{"compound": "LiEuN", "space_group": "P4_2/mmc", "system": "low: 30, high: 60, field: 5", "method": "UppASD", "average magnetic entropy change between 30 and 60 K for a field change of 5 T [J/(kg K)]": 14.9, "−ΔSm,pk (0–5 T) [J/(kg K)]": 21.1, "Curie temperature from Monte Carlo simulations [K]": 53}